ScCu2InO4 (C2/m, no. 12), uniaxially strained by +1% along [001] | DFT (PBEsol) | volume 13 Å³ per atom
ordered Cd0.25Zn0.75Se (P-43m, no. 215), under biaxial strain of +1.6% in the (001) plane | DFT (PBEsol) | volume 24 Å³ per atom
AgCuSn2 (P4mm, no. 99) | DFT (LDA) | volume 19 Å³ per atom
La2FeAlO6 (Fm-3m, no. 225), pressure: 5 GPa | SevenNet-0 (machine-learned potential) | volume 11 Å³ per atom